DFT results

Q: What does DFT (PBEsol) give for Cu₂B₂S₃Se (space group #5) ((001) in-plane biaxial strain of -1%)?
A: The energy relative to the unstrained cell is 1.906 meV/atom and the mean in-plane stress, positive in tension is -2.139 GPa.